With PBEsol on rescaled r2SCAN geometries, we obtain for a free-standing 0.79 nm diameter [100] nanowire of cubic Ta (No. 229) (9 atoms/cell) (remark: functionals differ widely on its moments; its moments gain little, and may vanish with more k-points) a maximum magnetic moment per atomic site of 0.00 Bohr magnetons.